## sapphire (Al2O3), point defect Ir(Al), charge +1, spin 1/2, about C3 symmetry, nucleus: O with 3 Al at 1.88 to 2.07 Å and 1 Ir at 1.99 Å, 1.99 Å from the atom with the most spin, mean of 3 alike
r2SCAN on HSE06 geometries results
quadrupolar coupling constant χ of oxygen-17: -4.08 MHz
N↑ − N↓ in the atom's Voronoi cell: 0.034 electrons

## monoclinic Ga2O3, Zn(Ga)–Sn(Ga), charge +1, spin 1/2, on the Ga site with 4 O at a mean 1.84 Å and the Ga site with 6 O at a mean 2.00 Å, about Cs symmetry, nucleus: O with 1 Zn at 2.02 Å and 2 Ga at 2.05 Å, with the most spin
r2SCAN on HSE06 geometries results
quadrupolar coupling constant χ of oxygen-17: -11.4 MHz
N↑ − N↓ in the atom's Voronoi cell: 0.750 electrons

## monoclinic HfO2, Sn(Hf)–C(O), charge -1, spin 1/2, on the O site with 4 Hf at a mean 2.20 Å, about C1 symmetry, nucleus: O with 3 Hf at 2.08 to 2.26 Å and 1 Sn at 2.34 Å, 2.71 Å from the atom with the most spin
r2SCAN on HSE06 geometries results
remark: this charge is never the stable one
quadrupolar coupling constant χ of oxygen-17: -1.21 MHz
N↑ − N↓ in the atom's Voronoi cell: 0.027 electrons

## bixbyite In2O3 (Ia-3, #206), point defect Bi(In), charge +1, spin 1/2, on the In site with 6 O at a mean 2.19 Å, about C2 symmetry, nucleus: O with 3 In at 2.17 to 2.26 Å and 1 Bi at 2.23 Å, 2.23 Å from the atom with the most spin, mean of 2 alike
r2SCAN on HSE06 geometries results
remark: the sign means little, as η is near 1
quadrupolar coupling constant χ of oxygen-17: -2.50 MHz